DFT results

ferroelectric orthorhombic HfO2, Al(Hf)–F(O) center, charge +1, spin 1/2, on the O site with 3 Hf at a mean 2.10 Å, about C1 symmetry, nucleus: Hf with 7 O at 2.01 to 2.30 Å, 2.3 Å from the atom with the most spin / PBEsol on HSE06 geometries (remark: a lower, rearranged state exists; the electron may be partly the host's own) / net spin on the atom (in its Voronoi cell): -0.005 electrons